Computed values

Al/Nb-substituted BaZrO3 in the perovskite structure (1 Zr-site Al and 1 Zr-site Nb per 8 f.u.) (lowest arrangement found, stress-free, space group Pm-3m) was studied in r2SCAN+rVV10 (remark: not checked against measurements), where its fraction of O character at the top of the valence band equals 0.98, its Nb weight at the conduction band minimum (CBM) equals 0.48, its Zr weight at the conduction band minimum (CBM) equals 0.41 and its O weight at the conduction band minimum (CBM) equals 0.08.

Ruddlesden-Popper Ca5Ti4O13 (stress-free, space group Cmc21) was studied in r2SCAN+rVV10 (remark: not checked against measurements), where its fraction of O character at the top of the valence band equals 0.95 and its Ti weight at the conduction band minimum (CBM) equals 0.94.

Within r2SCAN+rVV10, rutile TiO2 with 1 Sb for Ti and 1 N for O in 16 formula units (lowest arrangement found, stress-free, space group Fmm2) (remark: not checked against measurements) is found to have a fraction of O character at the top of the valence band of 0.65, a fraction of N character at the top of the valence band of 0.24, a fraction of Ti character at the top of the valence band of 0.10, a Ti weight at the conduction band minimum (CBM) of 0.90 and an O weight at the conduction band minimum (CBM) of 0.05.

Within r2SCAN+rVV10, a perovskite cell of 8 SrZrO3 units with co-substitution of 1 Zr by Ga and 1 O by F (lowest-energy configuration found, zero stress, space group P1) (remark: not checked against measurements) is found to have a fraction of O character at the top of the valence band of 0.95, a Zr weight at the conduction band minimum (CBM) of 0.86, an O weight at the conduction band minimum (CBM) of 0.07 and a Sr weight at the conduction band minimum (CBM) of 0.07.